Calculated properties

[DD-RSH-CAM] triclinic ordered GeSe₀.₂₅S₀.₇₅ (P1̄), Sb-on-Se substitution, ordered alloy: minimum Sb–S interatomic distance in charge state +1 = 2.60 Å, Δr(Sb) from the lattice site, q = +1 = 0.63 Å, minimum Sb–Ge interatomic distance in charge state 0 = 2.70 Å, Δr(Sb) from the lattice site, q = 0 = 0.06 Å, minimum Sb–Ge interatomic distance in charge state -1 = 2.68 Å, Δr(Sb) from the lattice site, q = -1 = 0.16 Å